Simulation summary

cristobalite-like GeSe2 (I-42d, No. 122), C interstitial by r2SCAN+rVV10 with HSE06 band edges (remark: a lower state may be missing; such peaks were too low in GaN) → emission peak if radiative (hole capture at charge -1) 1.58 eV
Be2 Ta3 (P4/mbm, No. 127) by LAK (remark: not checked against measurements) → ballistic conductance per area (across the (001) plane) 0.984 ×10¹⁵ S/m², ballistic conductance per area (across the (100) plane) 0.685 ×10¹⁵ S/m², ballistic conductance per area (across the (110) plane) 0.671 ×10¹⁵ S/m², ballistic conductance per area (across the (101) plane) 0.934 ×10¹⁵ S/m², ballistic conductance per area (across the (111) plane) 0.894 ×10¹⁵ S/m², ballistic conductance per area (mean over all planes) 0.792 ×10¹⁵ S/m²
the reaction cyclo[CH(SiH3)CHCHCHCH]* → cyclo[CH(SiH2)CHCHCHCH]* + H* on Ni/Si-terminated NiSi(111) by harmonic transition-state theory on rev-vdW-DF2 (remark: this method missed its lab check on barriers; no saddle, as the path falls straight to the products) → log10 of the forward rate constant in s⁻¹ (200 °C) 9.4, log10 of the forward rate constant in s⁻¹ (300 °C) 10.0, log10 of the forward rate constant in s⁻¹ (400 °C) 10.4, log10 of the backward rate constant in s⁻¹ (300 °C, per site at unit coverages) 2.5, log10 of the reaction probability per collision from the gas (300 °C) 0.0
antipolar Pbca phase of ZrO2 with 6.25% C substitution on the cation sublattice, stress-free, one quasi-random Zr30C2O64 cell by HSE06 on r2SCAN+rVV10 geometries (remark: not checked against measurements) → energy relative to the polar Pca21 phase 0.9 meV per formula unit
(111) face of bare gold, ordered monolayer of the thiol C12H10S (R-SH → RS* + ½ H2, R = biphenyl-4-yl), 3.43 molecules per nm², 1 per cell by rev-vdW-DF2 (remark: this kind of calculation missed its lab check; without the metal adatoms that real thiolates bind; such tilts were far too large; without the herringbone reconstruction) → tilt of the tails from the surface normal 45 degrees
amorphous SiOCN with 11 at.% H (Si40O40N18C10H14 model), reaction Si-O + NH3 → Si-NH2 + H-O of one molecule with one Si-O bond, at one 1.62 Å bond picked as typical, with the attacked Si bonded to 3 O and 1 N, and the leaving O to 2 Si at an angle of 120° to the bond by r2SCAN on r2SCAN+rVV10 geometries (remark: barely checked against measurements; the glass is a bond-switching model; probably about 0.2 eV too low, to judge by coupled cluster on molecules; the attacked bond doesn't fully break) → transition-state energy (relative to the free gas and the empty glass) 2.75 eV, activation barrier (from the molecule's lowest state beside the bond) 3.14 eV
process NbOBr3(g) + e⁻ → NbBr3(g) + O⁺(g) + 2e⁻ by ωB97M-V//ωB97X-D3(BJ) (remark: not checked against measurements) → thermochemical threshold energy at 0 K 21.06 eV
reaction Rh(cod)(Cp)* → Rh(Cp)* + cod* on Rh(211), cod: 1,5-cyclooctadiene by rev-vdW-DF2 (remark: this method missed its lab check; DFT didn't follow the whole path) → activation barrier from the adsorbed reactant 0.45 eV, energy of the transition state relative to the gas-phase reactant -2.71 eV
hydroxylated monoclinic HfO2(-111) surface (2.3 terminal OH/nm², 2.3 bridging OH/nm²), O atom (in C3H9HfO3; bonded to C and Hf, and to Hf of the surface; one of 2 alike) of the adsorbed product of the step O-H* + Hf(OMe)4 → O-Hf(OMe)3* + MeOH, coverage 0.76 per nm² by r2SCAN+rVV10 (remark: the product may have lower forms) → bond length O-C 1.43 Å, bond length O-Hf 2.05 Å, bond length O-Hf (to the surface) 2.24 Å, height above the adsorbate-free surface's top heavy atom 0.4 Å
pristine InP(110), reaction Si2H6(g) → SiH3* + SiH3* (dissociative adsorption; SiH3 goes to the In atom and SiH3 to the P atom) at two top atoms that surface each other across a trough (bare In and bare P), 1.47 nm² cell by r2SCAN+rVV10 (remark: this method missed its lab check on barriers) → activation barrier (from the adsorbed state) 0.87 eV, transition-state energy (relative to the separated reactants) 0.23 eV, reverse barrier 0.87 eV, overall barrier (largest rise from any state to a later one) 0.87 eV
InCl3 adsorbed on the hydroxylated bixbyite In2O3 (111) surface (3.4 bridging OH nm⁻²), coverage 0.56 per nm², intact by rev-vdW-DF2//r2SCAN+rVV10 (remark: not checked against measurements; counts from the monomer, though the vapour can be largely dimers) → adsorption energy (negative if bound) -2.25 eV
gas-phase reaction Ir(iPr-amd)(C2H4)2 → Ir(C2H4)2 + iPr-amd, iPr-amd: N,N'-diisopropylacetamidinato by PBE0-D3(BJ) → shortest Ir-N distance to the leaving ligand in the reactant 2.077 Å, longest Ir-N distance to the leaving ligand in the reactant 2.090 Å, total Wiberg-Mayer bond order to the leaving ligand 0.87, Bader charge on the leaving ligand in the reactant -0.42 e, electronic dissociation energy to unrelaxed fragments 520 kJ/mol
TiCp(NMe2)3 adsorbed on α-cristobalite SiO2(101) with 4.9 single silanols per nm², coverage 0.61 per nm², intact by HSE06-D3//r2SCAN+rVV10 (remark: the same calculation in r2SCAN+rVV10 missed its lab check) → adsorption energy (negative if bound) -1.09 eV
wurtzite AlN with Be on 4.17% of the cation sites and Hf on 4.17% of the cation sites, stress-free, one quasi-random Al44Be2Hf2N48 cell, uniform polarization reversal through the layered hexagonal structure by r2SCAN+rVV10 (remark: this method missed its lab check; real films switch at far lower fields) → intrinsic coercive field from the path's steepest slope (forward) 26.9 MV/cm, intrinsic coercive field from the path's steepest slope (backward) 27.1 MV/cm
gaseous ZnMeEt, name: ethyl(methyl)zinc by ωB97X-D3(BJ) → Hirshfeld charge on the Zn atom 0.50 e, Hirshfeld charge on the methyl ligand -0.25 e, Hirshfeld charge on the ethyl ligand -0.25 e
bare ruthenium(0001), reaction RuCp2 → C10H9Ru* + H* (by C-H scission; RuCp2 = bis(cyclopentadienyl)ruthenium) at a full inhibitor layer of 3-hexyne (bound by hexyne → C6H9* + ½ H2; 3.2 per nm²), 1.57 nm² cell by r2SCAN+rVV10 (remark: the inhibitors move aside, over an unknown barrier) → Bader charge of the reacting C atom at the transition state -0.28 e, Bader charge of the reacting H atom at the transition state 0.03 e
one H2 molecule on free-standing monolayer h-BN with a divacancy by HSE06-D3(BJ) on r2SCAN+rVV10 geometries (remark: r2SCAN+rVV10 missed its lab check on the few such cases measured; bonds of the sheet break open; one such state, which may not be the lowest) → energy relative to the free gas (dissociated and chemisorbed) -4.43 eV
Al(C2H5)3 adsorbed on Al/Ni-terminated NiAl(110) precovered with 6.4 CO per nm², 0.94 nm² cell by rev-vdW-DF2 → longest Al-C bond length within the adsorbate 2.02 Å, longest C-C bond length within the adsorbate 1.54 Å
freestanding HfO2 membrane with (101) faces and 6 cation layers, derived from the tetragonal P42/nmc polymorph, indexed on a 3.6 × 3.6 × 5.2 Å cell, bare, doped with 1 Al for Hf and 1 F for O per 45 Å² cell, dopants in the outermost cation layer by r2SCAN+rVV10 (remark: not checked against measurements; the doped film is only metastable) → solution energy (taking up corundum and HF and giving off monoclinic HfO2 and H2O) -0.950 eV per Al, change on doping in the vacuum-level step (face near the dopants minus far face) 0.11 eV
perovskite CaHfO3, (111) film at 0% biaxial strain, space group P21/c, pseudocubic axes a ≤ b ≤ c by PBEsol on r2SCAN+rVV10 geometries (remark: not checked against measurements) → mean Born effective charge of Ca along a 2.37 e, mean Born effective charge of Ca along b 2.46 e, mean Born effective charge of Ca along c 2.46 e, mean Born effective charge of Hf along a 5.56 e, mean Born effective charge of Hf along b 5.62 e, mean Born effective charge of Hf along c 5.62 e
gas-phase reaction Mo(CO)5(N2) → Mo(CO)4(N2) + CO by ωB97M(2)//PBE0-D3(BJ) (remark: this method missed its lab check) → bond dissociation enthalpy at 298 K 161.9 kJ/mol
a-In–Ga–Zn–O with cation ratio In:Ga:Zn = 1:3:6, H atom (neighbours Zn at 1.66 Å (which has 3 O), Zn at 1.73 Å (3 O); nearest O at 2.52 and 2.53 Å) at interstitial H (charge 0; as H on metal; nearest metals Zn at 1.7 Å, Zn at 1.7 Å, Zn at 2.8 Å, Zn at 3.0 Å and Zn at 3.1 Å) by LAK on r2SCAN geometries (remark: a learned potential made the glass; the structure isn't a minimum in HSE06; this form is never the stable one in HSE06) → isotropic ¹H hyperfine coupling 415 MHz, principal ¹H hyperfine value (smallest in size) 414 MHz, principal ¹H hyperfine value (middle in size) 415 MHz, principal ¹H hyperfine value (largest in size) 416 MHz
bare (001) surface of C54-TiSi2, C atom (bonded to H, 2 C and Co; one of 5 alike) of intact adsorbed CoCp(CO)2, coverage 0.64 per nm² by r2SCAN on r2SCAN+rVV10 geometries (remark: the thin slab distorts; the surface is metastable, as it has a lower form; at best metastable, as a reacted form is lower; a bond of the surface opens) → Bader charge of C (ground state) -0.14 e, Bader charge of C (with the core hole, counting its charge) -1.28 e, adsorbate's gain of Bader electrons with the core hole (which overstates the charge transfer) 0.68, range of the initial-state C 1s shifts over the like atoms (highest less lowest) 0.09 eV
hydroxylated anatase TiO2(001) with 4.7×10¹⁴ cm⁻² terminal OH groups, reaction OH* + EtSH → SEt* + H2O (surface group's replacement), 1.28 nm² cell by RPBE//r2SCAN+rVV10 (remark: not checked against measurements) → adsorption energy before reaction (negative if bound) 0.23 eV, reaction energy (from the separated reactants to the separated products) 0.63 eV, reaction energy (from the separated reactants to the adsorbed products, before desorption) 1.03 eV, desorption energy of the gaseous product -0.40 eV
tetragonal (P42/nmc) Hf0.5Zr0.5O2 with In on 18.8% of the cation sites and compensating vacancies on 4.69% of the O sites, stress-free, one quasi-random Hf13Zr13In6O61 cell by HSE06 on r2SCAN+rVV10 geometries (remark: the same calculation in r2SCAN+rVV10 missed its lab check; the polar phase is strongly distorted; a more distorted form of the stress-free polar phase is lower; the tetragonal cell is distorted, and is tetragonal only on average; nearer to cubic than to tetragonal) → energy relative to the polar Pca21 phase -40.9 meV per formula unit
rearranged, fluorinated (10-10) surface of wurtzite ZnO with fluorine on it, after exchange of 1.5 oxygen atoms per square nanometer for 2 F each, 1.34 nm² cell by rev-vdW-DF2//r2SCAN+rVV10 (remark: a rebuilt layer, which a real surface needn't reach) → shift of the vacuum level from the unmodified surface (against the potential deep in the slab) 0.25 eV
Ga2 Ni1 Sc1 (Cmcm, No. 63), r2SCAN structure, axes a < c < b by GGA-PBEsol → product ρλ of resistivity and mean free path (constant mean free path, along a) 11.4 ×10⁻¹⁶ Ω m², product ρλ of resistivity and mean free path (constant mean free path, along b) 18.2 ×10⁻¹⁶ Ω m², product ρλ of resistivity and mean free path (constant mean free path, along c) 20.5 ×10⁻¹⁶ Ω m², product ρλ of resistivity and mean free path (constant mean free path, from the conductivity's mean over directions) 15.6 ×10⁻¹⁶ Ω m²
the gas-phase reaction Ir(iPr-amd)(chd) + NH3 → Ir(NH2)(chd) + HiPr-amd, chd: 1,3-cyclohexadiene, iPr-amd: N,N'-diisopropylacetamidinato by ωB97M-V (remark: not checked against measurements; the saddle lies below the separated products; the barrier from the reactants' complex may be much higher) → activation enthalpy at 298 K (one step, from separated reactants) 28.2 kJ/mol, Gibbs energy of activation at 298 K and 1 bar (one step, from separated reactants) 79 kJ/mol, Gibbs energy of activation at 500 K and 1 bar (one step, from separated reactants) 113 kJ/mol, Gibbs energy of activation at 700 K and 1 bar (one step, from separated reactants) 147 kJ/mol, activation entropy at 298 K and 1 bar (one step, from separated reactants) -170 J/(mol K)
Al substitutional at the Se site of freestanding single-layer 2H-MoSe2 by HSE (remark: a lower bound, as the guest's own compounds aren't counted; not checked against measurements) → formation energy when neutral (Mo-rich, with Al from fcc Al) 2.15 eV, formation energy when neutral (Se-rich, with Al from fcc Al) 3.30 eV
gaseous NbF5, name: niobium pentafluoride by ωB97X-D3(BJ) → shortest Nb-F distance (center to ligand) 1.834 Å, longest Nb-F distance (center to ligand) 1.867 Å, smallest F-Nb-F angle 90 degrees, largest F-Nb-F angle 180 degrees
antiparallel bilayer of WS2 in AbA BaB stacking, sites lettered from the bottom, anions in capitals by optB86b-vdW (remark: not checked against measurements) → valence band maximum relative to the vacuum above -5.537 eV, conduction band minimum relative to the vacuum above -4.106 eV
gaseous [BCl2(OMe)]2 by PBE0-D3(BJ) → shortest B-Cl distance (centre to ligand) 1.793 Å, longest B-Cl distance (centre to ligand) 1.806 Å, B-O distance (centre to ligand) 1.520 Å, intrinsic atomic orbital charge on the central B 0.34 e, Bader charge on the central B 2.20 e, distance between the two central atoms 2.198 Å